1. silicon dioxide [I-42d, No. 122]: r2SCAN+rVV10 (remark: doubtful: it includes the strain energy of another functional's geometry) energy relative to the C2221 structure -1.77 meV/atom